## wurtzite AlN [P63mc], W on Al's site, charge +1, 2 unpaired electrons, no free-carrier scattering, 1e20 defects/cm³, averaged over directions
PBEsol (partly with r²SCAN force constants) + T-matrix and Boltzmann transport results
remark: the same calculation in r2SCAN missed its lab check on dopants that give free carriers; the defect's scattering is probably a little low; leaves out scattering by the defect's spin or reorientation
lattice thermal conductivity at 200 K: 119 W/(m K)
lattice thermal conductivity at 400 K: 81.5 W/(m K)
lattice thermal conductivity at 600 K: 61.3 W/(m K)

## ZnInGaO4 [R3m, no. 160], V_O, ordered model, (1 Ga + 3 Zn)-coordinated O site, charge +2, no free-carrier scattering, 1e20 defects/cm³, averaged over directions
r²SCAN + T-matrix and Boltzmann transport results
remark: this method missed its lab check on dopants that give free carriers; the defect's scattering is probably a little low; the real, disordered material conducts heat much less well; a lower structure may have been missed; this charge state may not be the stable one
lattice thermal conductivity at 200 K: 28.7 W/(m K)
lattice thermal conductivity at 400 K: 13.7 W/(m K)
lattice thermal conductivity at 600 K: 9.19 W/(m K)

## wurtzite GaN [P63mc, no. 186], Sn_Ga, charge +1, no free-carrier scattering, 1e20 defects/cm³, averaged over directions
HSE06 (partly with r²SCAN force constants) + T-matrix and Boltzmann transport results
remark: the same calculation in r2SCAN missed its lab check on dopants that give free carriers; the defect's scattering is probably a little low
lattice thermal conductivity at 200 K: 247 W/(m K)
lattice thermal conductivity at 400 K: 123 W/(m K)
lattice thermal conductivity at 600 K: 83.3 W/(m K)

## wurtzite BeO [P63mc, no. 186], As_O, charge -1, no free-carrier scattering, 1e20 defects/cm³, averaged over directions
PBEsol (partly with r²SCAN force constants) + T-matrix and Boltzmann transport results
remark: the same calculation in r2SCAN missed its lab check on dopants that give free carriers; the defect's scattering is probably a little low; the change in the bonds probably reaches beyond the atoms calculated
lattice thermal conductivity at 200 K: 183 W/(m K)
lattice thermal conductivity at 400 K: 118 W/(m K)
lattice thermal conductivity at 600 K: 87.8 W/(m K)

## diamond cubic Si [Fd-3m, no. 227], Fe_i, charge +1, 3 unpaired electrons, no free-carrier scattering, 1e20 defects/cm³
r²SCAN + T-matrix and Boltzmann transport results
remark: this method missed its lab check on dopants that give free carriers; leaves out scattering by the defect's spin or reorientation; rough, as its electronic state depends on the k-points
lattice thermal conductivity at 200 K: 127 W/(m K)
lattice thermal conductivity at 400 K: 66.3 W/(m K)
lattice thermal conductivity at 600 K: 46.2 W/(m K)

## 3C-SiC, P_C, charge +1, no free-carrier scattering, 1e20 defects/cm³
HSE06 (partly with r²SCAN force constants) + T-matrix and Boltzmann transport results
remark: the same calculation in r2SCAN missed its lab check on dopants that give free carriers; the defect's scattering is probably a little low; may not be converged in the phonon mesh
lattice thermal conductivity at 200 K: 550 W/(m K)
lattice thermal conductivity at 400 K: 248 W/(m K)
lattice thermal conductivity at 600 K: 165 W/(m K)

## α-Al2O3 [R-3c], Sb on Al's site, neutral, 1e20 defects/cm³, averaged over directions
PBEsol (partly with r²SCAN force constants) + T-matrix and Boltzmann transport results
remark: the same calculation in r2SCAN missed its lab check; may not be converged in the phonon mesh
lattice thermal conductivity at 200 K: 39.0 W/(m K)
lattice thermal conductivity at 400 K: 19.0 W/(m K)
lattice thermal conductivity at 600 K: 13.2 W/(m K)

## zinc-blende Ge0.5Si0.5 [F-43m, no. 216], H_i, ordered model, charge +1, no free-carrier scattering, 1e20 defects/cm³
PBEsol (partly with r²SCAN force constants) + T-matrix and Boltzmann transport results
remark: the same calculation in r2SCAN missed its lab check on dopants that give free carriers; the real, disordered material conducts heat much less well; rough, as an atom is too loosely held to be harmonic
lattice thermal conductivity at 200 K: 98.5 W/(m K)
lattice thermal conductivity at 400 K: 51.3 W/(m K)
lattice thermal conductivity at 600 K: 35.3 W/(m K)

## C [Fd-3m], interstitial N, charge +1, no free-carrier scattering, 1e20 defects/cm³
r²SCAN + T-matrix and Boltzmann transport results
remark: this method missed its lab check on dopants that give free carriers
lattice thermal conductivity at 200 K: 780 W/(m K)
lattice thermal conductivity at 400 K: 422 W/(m K)
lattice thermal conductivity at 600 K: 377 W/(m K)

## wurtzite ZnO [P63mc, no. 186], Fe_Zn, charge +1, 5 unpaired electrons, no free-carrier scattering, 1e20 defects/cm³, averaged over directions
PBEsol (partly with r²SCAN force constants) + T-matrix and Boltzmann transport results
remark: the same calculation in r2SCAN missed its lab check on dopants that give free carriers; the defect's scattering is probably a little low; leaves out scattering by the defect's spin or reorientation
lattice thermal conductivity at 200 K: 71.6 W/(m K)
lattice thermal conductivity at 400 K: 30.2 W/(m K)
lattice thermal conductivity at 600 K: 18.1 W/(m K)

## zinc-blende GaAs [F-43m], vacancy on Ga's site, charge -3, no free-carrier scattering, 1e20 defects/cm³
HSE06 (partly with r²SCAN force constants) + T-matrix and Boltzmann transport results
remark: the same calculation in r2SCAN missed its lab check on dopants that give free carriers; the defect's scattering is probably a little low; the change in the bonds probably reaches beyond the atoms calculated; from a small supercell, whose images affect the defect strongly; a lower structure may have been missed; this charge state may not be the stable one
lattice thermal conductivity at 200 K: 25.5 W/(m K)
lattice thermal conductivity at 400 K: 15.9 W/(m K)
lattice thermal conductivity at 600 K: 11.8 W/(m K)

## cubic InP [F-43m, no. 216], Hf_In, charge +1, no free-carrier scattering, 1e20 defects/cm³
PBEsol (partly with r²SCAN force constants) + T-matrix and Boltzmann transport results
remark: the same calculation in r2SCAN missed its lab check on dopants that give free carriers; the defect's scattering is probably a little low
lattice thermal conductivity at 200 K: 32.7 W/(m K)
lattice thermal conductivity at 400 K: 18.2 W/(m K)
lattice thermal conductivity at 600 K: 12.3 W/(m K)